Simulation summary

Task: estimate the LAK ΔSCF on r²SCAN geometries result for an O atom (neighbours Ga at 1.81 Å (which has 4 O), Zn at 1.87 Å (3 O), Zn at 1.98 Å (4 O)) in reduced-density amorphous InGaZnO4 (ρ = 5.24 g cm⁻³) (defect-free quenched configuration #6) (remark: not checked against measurements; a learned potential made the glass).
Answer: XPS chemical shift ΔEb of the O 1s level relative to its mean in the defect-free film 0.23 eV